First-principles data

With DFT (PBE), we obtain for orthorhombic Nb2P3Ta (space group Fdd2) a K0 of 194 GPa.
With PET-OMat-S (machine-learned potential), we obtain for NbP (space group I41md) an atomic volume of 16.2 Å3/atom.
Calculations on monoclinic Be2S3Se3Zn4 (space group Cm) with DFT (PBE) yield a theoretical electronic band gap of 2.28 eV.
Calculations on a neutral tin-site vacancy (VSn) in rhombohedral GeMg2O6Sn (space group R3) (vs. pure elements, 40 atoms/cell) with r²SCAN+D3(BJ) (remark: doubtful: it includes the strain energy of another functional's geometry) yield a formation enthalpy of 11.09 eV.
With vdW-DF-cx, we obtain for a neutral Zn vacancy (site 2 of 4) in MgZn2O3 (space group P3m1) (36-atom cell) (remark: doubtful: the moment doesn't fit the electron count, so bands are partly filled on this k-mesh) a net spin magnetic moment per cell of 1.749 Bohr magnetons and a maximum atom-resolved spin moment of 0.386 Bohr magnetons.
Calculations on a (11-20)-oriented surface of rhombohedral RhTi (space group R-3m) (film 8.8 angstroms in thickness) with vdW-DF-cx yield a vacuum work function of 4.02 eV.
Calculations on monoclinic AgAuPt2 (space group C2/m) with DFT (PBEsol) yield an E_f of -0.02 eV atom⁻¹.
Calculations on a (110)-oriented surface of cubic FeSbV (film 10.2 angstroms in thickness) with DFT (PBE) (remark: doubtful) yield a surface energy σ of 1.88 J/m^2.
Calculations on a (110)-oriented surface of AlAs (film 8.1 angstroms in thickness) with DFT (PBE) yield a surface energy σ of 0.70 J/m^2.
With DFT (PBEsol), we obtain for rhombohedral NSr2 (space group R-3m) a density of states N(E) averaged over approximately EF ± 0.2 eV of 0.322 states/eV per atom and a mean Fermi speed of 4.644 10⁵ m/s.
Calculations on a (100)-cut slab of ordered Zr0.5Ti0.5O2 (slab thickness of about 8 Å) with rSCAN yield an IP of 7.19 eV.
With PET-OMat-S (machine-learned potential), we obtain for rhombohedral AsSb3 (space group R3m) an E_f of 0.01 eV atom⁻¹.
With HSE06@PBE, we obtain for the (11-20) surface of BeZn2S2Se (space group P3m1) (3.7 Å film) a theoretical electronic band gap of 4.30 eV.
With r2SCAN meta-GGA, we obtain for cadmium incorporated on the gallium sublattice (CdGa) in a sheet of ordered In0.5Ga0.5S (1 out of 9) a lattice parameter along the a axis of 3.764 Å, a distance between the outermost atomic planes of 4.916 Å, an avg. dopant–NN distance (4 neighbors) of 2.630 Å and a change in the in-plane area per atom of 1.822 %.
With DFT (PBEsol), we obtain for tetragonal CdCu3Mg2P4 (space group P-42m) a theoretical electronic band gap of 0.00 eV.
When CsH (Fm-3m) is measured, the band gap is 4.4 eV (at zero pressure). With HSEsol, we obtain for a (110)-oriented surface of CsCl-type CsH (film 8.2 angstroms in thickness) a theoretical electronic band gap of 2.69 eV.
With GLLB-SC, we obtain for AlGaN2 (space group P3m1) a theoretical electronic band gap of 4.58 eV.
With DFT (PBEsol), we obtain for cubic Pd4Sn4Ti3Zr (space group P-43m) an electron effective mass m* of 0.76 m_e.
With DFT-LDA, we obtain for a (110)-cut slab of O2Si (slab thickness of about 12 Å) a conduction band minimum below the vacuum level of 4.38 eV.
With Stillinger-Weber (force field), we obtain for a (110)-oriented surface of zinc-blende CdS (space group F-43m) (film 14.4 angstroms in thickness) a surface energy σ of 0.92 J/m^2.
Calculations on an ultrathin sheet of BiI6Sb with DFT (PBEsol) yield an E_f of -0.61 eV atom⁻¹.
Calculations on a (11-20)-oriented surface of rhombohedral LaNaO2 (space group R-3m) (film 5.4 angstroms in thickness) with DFT (PBE) yield an IP of 3.35 eV.
Calculations on hexagonal C3Ga3Sc (space group P-6m2) with DFT (PBEsol) yield an atomic volume of 13.7 Å3/atom.
Calculations on orthorhombic HfOS7Ti3 (space group Amm2) with SevenNet-l3i5 (machine-learned potential) yield an atomic volume of 19.5 Å3/atom.